Computed values

Q: What does DFT-r2SCAN give for S on N's site with added H near the interface of Al2O3 on GaN(0001) (4.1 Å inside GaN from interface 1, Al2O3/GaN on the (0001) Ga face) (remark: one site in one model; one charge is only metastable; its depth differs with its charge; the same calculation in HSE06 missed its lab check)?
A: The thermodynamic charge-state transition energy (+2/+1) from the valence band top of GaN is 3.37 eV.

Q: What does TASK give for an N vacancy with added H near the interface of SiO2 on the polar faces of GaN (1.3 Å into the GaN from interface 1, the Ga face, (0001), of GaN against SiO2) (remark: one site in one model; one charge is only metastable; the passivant doesn't stay bonded at the defect; includes a wider rearrangement of the stack; its depth differs with its charge; the same calculation in HSE06 missed its lab check)?
A: The thermodynamic charge-state transition energy (0/-1) from the valence band top of GaN is 4.30 eV and the thermodynamic charge-state transition energy (0/-2) from the valence band top of GaN is 3.46 eV.

Task: estimate the DFT-HSE06 result for a Ga vacancy near the interface of pseudomorphic Al0.5Ga0.5N on GaN(0001) (6.2 Å into the GaN from interface 1, the Ga face, (0001), of GaN against Al0.5Ga0.5N, at a site bonded to 4 N) (remark: one site in one model; a metastable level; the defect moves or rebonds away from this site; a broken-symmetry spin state; this method missed its lab check).
Answer: thermodynamic charge-state transition energy (+2/+1) from the valence band top of GaN 0.97 eV, depth of the (+2/+1) level below the GaN conduction band minimum 2.24 eV, thermodynamic charge-state transition energy (+2/+1) from the valence band top of Al0.5Ga0.5N 1.45 eV and depth of the (+2/+1) level below the Al0.5Ga0.5N conduction band minimum 2.70 eV

Q: What does DFT-HSE06 give for near-interface Ga vacancy in a pseudomorphic Al0.25Ga0.75N/GaN(0001) heterostructure (1.6 Å into GaN from interface 2, N-face GaN (000-1) / Al0.25Ga0.75N, 4-fold N coordination) (remark: one site in one model; the defect moves or rebonds away from this site; this method missed its lab check)?
A: The thermodynamic charge-state transition energy (+4/+3) from the valence band top of GaN is 0.05 eV, the depth of the (+4/+3) level below the GaN conduction band minimum is 3.17 eV, the thermodynamic charge-state transition energy (+4/+3) from the valence band top of Al0.25Ga0.75N is 0.24 eV, the depth of the (+4/+3) level below the Al0.25Ga0.75N conduction band minimum is 3.47 eV, the thermodynamic charge-state transition energy (+3/0) from the valence band top of GaN is 0.87 eV and the depth of the (+3/0) level below the GaN conduction band minimum is 2.34 eV.

Task: estimate the HISS result for O-vacancy defect near the interface between HfO2 and GaN(0001) (0.8 Å into amorphous HfO2 from interface 1 (Ga face, (0001), of GaN), site bonded to 1 Ga + 2 Hf) (remark: one site in one model; a metastable level in HSE06; includes a wider rearrangement of the stack; not converged with the cell's size; a lower structure may be missing; the same calculation in HSE06 missed its lab check).
Answer: thermodynamic charge-state transition energy (+2/+1) from the valence band top of GaN 2.42 eV

Q: What does DFT-r2SCAN give for an N dangling bond (backed by three Ga) near the interface of Si3N4 on the polar faces of GaN (1.1 Å into the GaN from interface 2, the N face, (000-1), of GaN against Si3N4) (remark: one site in one model; the same calculation in HSE06 failed its lab check on Si and SiC)?
A: The thermodynamic charge-state transition energy (0/-1) from the valence band top of GaN is 0.90 eV.

Task: estimate the HISS result for a near-interface H interstitial at Al2SiO5 on GaN(0001) (depth 2.8 Å in amorphous Al2SiO5 from interface 2 (N-polar (000-1) GaN/a-Al2SiO5), q = +1: bonded to 1 O, q = -1: bonded to 1 Al) (remark: one site in one model; a metastable level in HSE06; the same calculation in HSE06 missed its lab check).
Answer: thermodynamic charge-state transition energy (0/-1) from the valence band top of GaN 1.93 eV